Calculated properties

Formula; Symmetry; Case; Theory; Remark; Result
TiNb2TaC4; P2/m; +3.6% uniaxial strain along [010], other dimensions held; PET-MAD-S 1.6 (machine-learned potential); -; "energy relative to the unstrained cell 18.32 meV/atom; uniaxial stress, positive in tension 14.85 GPa"
Bi4Te2Se; #166; +0.8% strain applied along the [1-100] axis; PBE+D3(BJ); -; "energy relative to the unstrained cell 0.329 meV/atom; uniaxial stress, positive in tension 0.399 GPa"
silica (SiO2); #46; biaxially strained by +0.5% in the (001) plane; non-SCC DFTB (tight binding); -; "energy relative to the unstrained cell 0.355 meV/atom; mean in-plane stress, positive in tension 0.682 GPa"
BaBiO2Br; #107; -1% strain applied along the [110] axis; GGA-PBEsol; -; "energy relative to the unstrained cell 0.787 meV/atom; uniaxial stress, positive in tension -1.046 GPa"
WMoS3Se; #156; biaxially strained by -1.6% in the (0001) plane; GFN1-xTB (tight binding); doubtful: it relaxed to a cell whose proportions differ from the given one's by over 8%; "energy relative to the unstrained cell 5.994 meV/atom; mean in-plane stress, positive in tension -3.467 GPa"
InAl3N4; #6; biaxially strained by +3% in the (001) plane; PET-OMat-S (machine-learned potential); -; "energy relative to the unstrained cell 21.50 meV/atom; mean in-plane stress, positive in tension 9.355 GPa"
wurtzite beryllium telluride; -; biaxially strained by -0.75% in the (0001) plane; vdW-DF-cx; -; "energy relative to the unstrained cell 1.593 meV/atom; mean in-plane stress, positive in tension -1.626 GPa"
W3MoO12; #75; biaxially strained by -2% in the (001) plane; PET-OMAD-S (machine-learned potential); -; "energy relative to the unstrained cell 5.377 meV/atom; mean in-plane stress, positive in tension -3.428 GPa"
CuAu-ordered Ga2SbAs; P-4m2; +2.25% shear strain between [110] and [001]; PET-MAD-S 1.6 (machine-learned potential); -; "energy relative to the unstrained cell 1.769 meV/atom; shear stress 1.000 GPa"
Mg5Zn3O8; #160; -2.25% (0001) biaxial strain, out-of-plane dimension fixed; rigid-ion Morse (force field); -; "energy relative to the unstrained cell 13.50 meV/atom; mean in-plane stress, positive in tension -10.86 GPa"
anatase titanium dioxide; #141; +2% strain applied along the [110] axis; GGA-PBEsol; -; "energy relative to the unstrained cell 2.360 meV/atom; uniaxial stress, positive in tension 3.465 GPa"
PZT 50/50 (Pb2ZrTiO6); #99; +1.5% strain applied along the [100] axis; GGA-PBE; -; "energy relative to the unstrained cell 1.069 meV/atom; uniaxial stress, positive in tension 1.527 GPa"
Zn4S3O; #156; biaxially strained by +1% in the (0001) plane; GGA-PBE; doubtful: it includes the strain energy of another functional's geometry; energy relative to the unstrained cell -3.772 meV/atom
Ruddlesden-Popper strontium orthostannate; #139; biaxially strained by +1.5% in the (001) plane; rigid-ion Morse (force field); -; "energy relative to the unstrained cell 4.574 meV/atom; mean in-plane stress, positive in tension 3.141 GPa"
calcio-olivine (dicalcium silicate); -; biaxially strained by -2% in the (100) plane; PET-OMat-S (machine-learned potential); -; "energy relative to the unstrained cell 5.720 meV/atom; mean in-plane stress, positive in tension -3.334 GPa"
GaAlSb2; #115; uniaxially strained by +3% along [110], zero transverse strain; DFT-LDA; -; "energy relative to the unstrained cell 6.815 meV/atom; uniaxial stress, positive in tension 2.549 GPa"